Calculated properties

Formula, Symmetry, System, Theory, Remark, Result, experiment
the reaction CH3N* → CH2N* + H* on Si-terminated NiSi2(111), -, -, harmonic transition-state theory on RPBE//rev-vdW-DF2, -, "log10(k_1/s⁻¹), forward step, T = 200 °C 9.5; log10(k_1/s⁻¹), forward step, T = 300 °C 10.1; log10(k_1/s⁻¹), forward step, T = 400 °C 10.6; log10 of the backward rate constant in site⁻¹ s⁻¹ at 300 °C and unit coverages 6.4", -
O2 on S's site in free-standing monolayer 1T-HfS2, -, -, HSE06, "a lower bound, as the guest's own compounds aren't counted; not checked against measurements", "E^f(q = 0) at the Hf-rich limit, O chemical potential set by gaseous O2 -5.94 eV; E^f(q = 0) at the S-rich limit, O chemical potential set by gaseous O2 -3.28 eV", -
a-Al2O3 with an OH site density of 7.2 sites/nm², -, "reaction O-H* + Mo(PhEt)2 → O-Mo(PhEt)(PhEt·H)* (Mo(PhEt)2 = bis(ethylbenzene)molybdenum) at a full inhibitor layer of butylphosphonic acid (bound by BuPO3H2 + OH* → PC4H10O3* + H2O; 5.4 per nm²), 1.11 nm² supercell, gas pressure 10 Pa", transition-state theory on optB88-vdW//r2SCAN+rVV10, "not checked against measurements; a surface atom is drawn up, over an unknown barrier; crowded by its periodic images; from a constrained structure, not a true saddle; one patch of a glass that a learned potential made; the final products' energy is unknown; the reference layer relaxed to a lower form; the slab has a lower form; with estimated vibrations", "log10 of net reaction events per site per second at 150 °C, disregarding competing reactions -189.6; log10 of net reaction events per site per second at 250 °C, disregarding competing reactions -153.8; log10 of net reaction events per site per second at 350 °C, disregarding competing reactions -129.5", -
"amorphous mixed oxide of indium, gallium and zinc in the atomic proportions 4:2:3", -, "O atom (bonded to 2 In, 1 Ga and 1 Zn; 2.79 Å from the defect) at an O vacancy holding two H (charge 0; as two H on metals; the missing O was bonded to 4 In; nearest metals In at 2.1 Å, In at 2.2 Å, In at 2.6 Å, In at 2.6 Å and In at 3.3 Å)", LAK on r2SCAN geometries, such values missed their lab check; a learned potential made the glass, ¹⁷O quadrupole coupling constant (C_Q) -2.75 MHz, -
β-Si3N4(0001) with OH and NH coverages of 6.0 and 6.0 nm⁻², -, "etch step (*N)SiF3 + HF(g) → *NH + SiF4(g) (HF breaking the last Si-N back bond; once the site has reacted with 2 HF), lateral cell size: 1.50 nm²", RPBE//r2SCAN+rVV10, "not checked against measurements; the reference surface relaxed to a lower form; the surface is metastable, as it has a lower form", adsorption energy ΔE_ads of the unreacted species (more negative = more strongly bound) -0.36 eV; E(separated products) − E(separated reactants) -1.20 eV; energy of reaction from infinitely separated reactants to surface-bound products prior to desorption -0.98 eV; E_des of the gaseous product -0.22 eV, -
gaseous W(CO)3(N2)⁺, -, "doublet, cation of: tricarbonyl(dinitrogen)tungsten", ωB97X-D3(BJ), -, highest Hirshfeld spin population among the CO ligands 0.10; Hirshfeld spin population on the dinitrogen ligand 0.04, -
"amorphous mixed oxide of indium, gallium and zinc in the atomic proportions 1:1:4", -, "Zn atom (neighbours O at 1.92, 1.96 and 1.98 Å; nearest metal Zn at 2.74 Å; 1.99 Å from the defect) with the most spin in its sphere at an O vacancy (charge +1; the missing O was bonded to 4 Zn; nearest metals Zn at 2.0 Å, Zn at 2.1 Å, Zn at 2.2 Å, Zn at 3.2 Å and Zn at 3.3 Å)", LAK on r2SCAN geometries, a learned potential made the glass; this form is never the stable one in HSE06, spin-up minus spin-down s-electron count in the atomic PAW sphere 0.053 electrons; l = 1 projected spin population in the atom's PAW augmentation sphere 0.057 electrons; on-site d spin population (PAW sphere) 0.002 electrons, -
(001)-oriented polar orthorhombic Hf0.5Zr0.5O2 (space group Pca2_1) between short-circuited carbon-terminated TiC(111) electrodes, -, "8 cation planes thick, ordered alloy, rock-salt TiC strained to fit the film, single domain, polarization counted from cubic fluorite", PBEsol with a finer k-mesh on r2SCAN+rVV10 geometries, the same calculation in HSE06 missed its lab check; an electrode reconstructed; an interface reacted, n-type Schottky barrier with polarisation pointing away from the interface 1.74 eV; electron barrier height for polarization directed toward the interface 1.94 eV; p-type SBH (polarization away from the interface) 2.35 eV; p-type SBH (polarization into the interface) 2.15 eV, -
CH2C(CH2)CH2O(ads) → CH2C(CH2)CHO(ads) + H(ads) on the Ru(10-11) surface, -, -, optB88-vdW//rev-vdW-DF2, the same calculation in rev-vdW-DF2 missed its lab check; the saddle is mainly another motion than the bond's breaking, energy barrier for the surface reaction from the adsorbed initial state 0.44 eV, -
Ti at the coincidence interface of Mo(110) with N-terminated WC-type TaN(0001), -, "one solute atom per 1.05 nm², matched at 15:14 surface cells, rotated by 0.4°, TaN strained by 1.4% and -0.7%", PBEsol, "the same calculation in r2SCAN missed its lab check; an idealized interface, with no sites tried inside the TaN; the fracture surfaces are metastable", "change in ideal work of separation per segregant atom, Rice-Wang thermodynamic model, segregant on the Mo fracture surface (negative if embrittling) 0.70 eV", -
clean Ir(111), -, "Cl atom (bonded to 3 Ir of the surface) of the adsorbed product of the step HfCl4 → HfCl3* + Cl*, adsorbate coverage of 0.98 per nm²", RPBE ΔSCF on r2SCAN+rVV10 geometries, "its lab check passed, but had no case like this; the product may have lower forms", "E_B(Cl 2p3/2) (E_F = 0, calibrated to one experimental line) 198.83 eV", -
gaseous SnF4(NH3), -, name: amminetetrafluorotin, ωB97M-V//ωB97X-D3(BJ), -, "cation ΔE_relax (neutral geometry → loosely bound fragments) -2.42 eV; E(anion, optimized) − E(anion, neutral geometry) -1.01 eV", -
face-centered cubic gold, -, substitutional silver impurity (AgAu), PBEsol, this method missed its lab check, "elastic dipole P, with P_ij = P δ_ij (positive for expansion of the host) -0.5 eV", -
amorphous HfO2 with 6.7 OH per nm², -, "inhibitor layer of pyridine (bound by pyridine → pyridine*), 1.19 nm² cell", HSE06-D3(BJ)//r2SCAN+rVV10, r2SCAN+rVV10 missed its lab check on layers' densities and losses; one patch of a glass that a learned potential made; this layer may not form, "differential adsorption reaction energy per molecule, 0 → 0.8 molecules/nm² (negative = exothermic) -1.48 eV", -
a-GaZnO (Ga:Zn = 1:1), -, "O atom (neighbours Ga at 1.84 Å (which has 3 O), Ga at 1.87 Å (4 O), Zn at 2.09 Å (5 O); 2.57 Å from the defect) at an O vacancy (charge +1; the missing O was bonded to 2 Ga and 2 Zn; nearest metals Zn at 1.9 Å, Ga at 2.0 Å, Ga at 2.5 Å, Zn at 2.6 Å and Zn at 3.1 Å)", r2SCAN, a learned potential made the glass; this form is never the stable one in HSE06, spin-up minus spin-down s-electron count in the atomic PAW sphere 0.006 electrons; l = 1 projected spin population in the atom's PAW augmentation sphere 0.039 electrons, -
surface reaction Ti(CH3)Cl3* + AlI2* → Ti(CH3)Cl2* + AlClI2* on the Al-terminated γ-TiAl(110) surface, -, -, r2SCAN+rVV10//rev-vdW-DF2, the same calculation in rev-vdW-DF2 missed its lab check; the energy of spin polarization is rev-vdW-DF2's; the slab's lower magnetic state isn't used, ΔE‡ from the separately adsorbed reactants 0.50 eV, -
the reaction Ru(PF3)2* → Ru(PF3)* + PF3* on Al-terminated RuAl(100), -, -, rev-vdW-DF2, this method puts whole depositions too far uphill; an adsorbate has partly split, "reaction energy E_rxn, non-interacting separate adsorbates 0.46 eV", -
molybdenum disilicide(211), I4/mmm, "outer planes as cut: Mo/Si/Si/Mo at depths of 0.0/0.5/0.9/1.4 Å, axes: 3.2 × 3.2 × 7.9 Å", RPBE//rev-vdW-DF2, not checked against measurements, E_vac − E_F 3.56 eV, MoSi2 (I4/mmm): work function 4.73 eV
polar orthorhombic (Pca21) Hf0.5Zr0.5O2 with Ge on 6.25% of the cation sites, -, "(001) epitaxial film, -3% biaxial strain, alloy modeled by one Hf15Zr15Ge2O64 SQS", PBEsol, not checked against measurements, lattice constant a 5.109 angstrom; b 4.864 angstrom; c 5.158 angstrom, -
"TiN (100), bare", -, "reaction [CH3S]* + Ru(EtCp)2 → EtCp* + [CH3S]Ru(EtCp) (Ru(EtCp)2 = bis(ethylcyclopentadienyl)ruthenium) at a full inhibitor layer of methanethiol (bound by MeSH → CH3S* + ½ H2; 6.2 per nm²), 1.78 nm² periodic slab model", rev-vdW-DF2//r2SCAN+rVV10, "not checked against measurements; from a constrained structure, not a true saddle; its electronic state is in doubt", E_TS relative to the separated reactants 5.55 eV; reaction barrier from the adsorbed state 6.23 eV, -
bulk diffusion of F in fcc Al, -, -, r2SCAN, this method missed its lab check, "substitutional F energy relative to the most stable F site there 0.00 eV; relative energy of the substitutional F–vacancy pair on Al sites, referenced to the most stable F state there 0.10 eV; ΔE(F_i) relative to the most stable F state there 0.30 eV", -
bare W(110), -, "surface W atom (bonded to H and 10 W, and to C of the adsorbate; level with the adsorbate-free surface's top heavy atom) beside reacted GaEt3 (split into C4H10Ga (on W) and C2H5 (on W)), coverage 0.88 per nm²", r2SCAN on r2SCAN+rVV10 geometries, other products may be lower, atoms-in-molecules (AIM) charge on W in the ground state 0.11 e; Bader charge of W with the core hole (hole charge included) -0.47 e, -
single hafnium atom on the (110) face of tantalum, -, -, r2SCAN+rVV10, this method missed its lab check on metal adatoms, "adatom adsorption energy E_ads (gas-phase atom as zero, negative if bound) -6.086 eV", -
elementary step SiClI* + * → SiI* + Cl* on Mo3Si(110) with Si termination, -, -, RPBE//rev-vdW-DF2, not checked against measurements, "reaction energy E_rxn, non-interacting separate adsorbates 0.06 eV", -
the gas-phase dissociative ionization e⁻ + SiFClBr2 → SiClBr2 + F⁺ + 2 e⁻, -, -, r2SCAN-D4//ωB97X-D3(BJ), not checked against measurements, minimum energy thermochemically required for the reaction at 0 K 23.81 eV, -
clean NiAl(110) slab, -, "surface Al atom (bonded to 6 Ni and 4 Al, and to C of the adsorbate; level with the adsorbate-free surface's top heavy atom) beside reacted GaMe3 (split into C2H6Ga (on Ni) and CH3 (on Al and Ni)), adsorbate coverage of 1.08 per nm²", RPBE ΔSCF on r2SCAN+rVV10 geometries, "its lab check passed, but had no case like this; its calibration, in a metal, may not carry over; other products may be lower", "E_B(Al 2p3/2) (E_F = 0, calibrated to one experimental line) 72.72 eV", -
a Si dangling bond (backed by three Si) near the interface of HfO2/SiO2 on Si(001), -, "0.6 Å into the Si from interface 4, the lower (001) face of Si against SiO2, total charge 0, reaction: Si-H + H2O → Si-OH + H2", r2SCAN+rVV10, one path at one site in one model; an end point may not be fully relaxed; the path dips below its start; not checked against measurements, forward energy barrier 1.53 eV, -
reaction 2 Ni(CH2CHCH2)Cp(g) + 1/2 Si2Cl6(g) + 11/10 H2(g) → Ni2Si(s) + 16/5 CpH(g) + 3 HCl(g), -, -, ωB97M(2) with measured sublimation enthalpies and rev-vdW-DF2's formation energy of the solid, the same calculation in ωB97M-V missed its lab check, reaction enthalpy at 298 K 2.67 eV, -
adsorbate-free Si(001)-(2x1), -, "band of the rock of GeH3 bonded to Ge (2 modes per cell) at the reacting site after the step GeH4(g) → GeH3* + H* (at neighbouring atoms of two dimers in one row (bare Si and bare Ge)), slab model with a cell area of 2.4 nm²", rev-vdW-DF2, not checked against measurements; the product may have lower forms, IR intensity per cell with the field normal to the surface 0.5 km/mol, -
the gas-phase dissociative ionization e⁻ + PH2(NCO) → PH2⁺ + NCO + 2 e⁻, -, -, B2GP-PLYP-D3(BJ)//ωB97X-D3(BJ), not checked against measurements, minimum energy thermochemically required for the reaction at 0 K 13.42 eV, -
"disordered RuO2 layer on Ru(0001), with 3.8 OH per nm² (a model of ruthenium's native oxide) versus amorphous HfO2 with 6.7 OH per nm²", -, "initial uptake of tetrakis(dimethylamido)hafnium with no inhibitor, P_prec = 10 Pa", transition-state theory on r2SCAN+rVV10 (no better than guessing on published processes), "this method missed its lab check on sticking probabilities; first steps on ideal surfaces, not a film's selectivity; one patch of a glass that a learned potential made; this approach missed its lab check on selectivity; uptake on oxidised Ru may be too high", log₁₀ of the uptake-rate ratio of oxidized Ru to HfO2 at 150 °C 0.0; log₁₀ of the uptake-rate ratio of oxidized Ru to HfO2 at 250 °C 0.0; log₁₀ of the uptake-rate ratio of oxidized Ru to HfO2 at 350 °C 0.0, -
titanium, P6_3/mmc, "randomly placed interstitial B atoms, 12.0 for every 100 atomic sites of the perfect crystal", r2SCAN on PBEsol geometries, "the lattice partly rebuilt itself on relaxing; a cell changed shape, which a film might not allow", DOS at E_F 1.0 states/(eV atom), -